First-principles data

We ran RPBE on O at the Σ19 (116)[1-10] symmetric tilt grain boundary in bcc Mo (one solute atom per 0.61 nm²) (remark: only its sign in r2SCAN was checked against measurements) and found that its free-surface minus interface segregation energy per solute atom (Rice-Wang, negative = embrittling), with the solute at its as-cleaved surface site is -1.30 eV.

When S at the fcc Cu Σ17(410)[001] symmetric tilt grain boundary (one solute per 0.79 nm² of boundary area) is calculated with r2SCAN (remark: only its sign was checked against measurements), the free-surface minus interface segregation energy per solute atom (Rice-Wang, negative = embrittling), with the solute at its as-cleaved surface site is -1.67 eV and the ΔW_sep (solute at its as-cleaved surface site) is -0.34 J m-2.